Compound & Space group & Method & Result \\
\hline
CsNdS₂ & No. 166 & r²SCAN+rVV10 & elastic constant C11 81.6 GPa; elastic constant C12 23.5 GPa; elastic constant C13 26.3 GPa; elastic constant C33 81.7 GPa; elastic constant C44 25.6 GPa; elastic constant C14 10.1 GPa \\
Sc₁₂Ni₆Ga & No. 204 & r²SCAN & 3d orbital population per Sc atom (occupied states) 1.9; mean energy of the filled scandium 3d states measured from the Fermi level -1.50 eV; 3d orbital population per Ni atom (occupied states) 8.9; mean energy of the filled nickel 3d states measured from the Fermi level -2.26 eV; 4s orbital population per Ga atom (occupied states) 1.3; mean energy of the filled gallium 4s states measured from the Fermi level -6.21 eV \\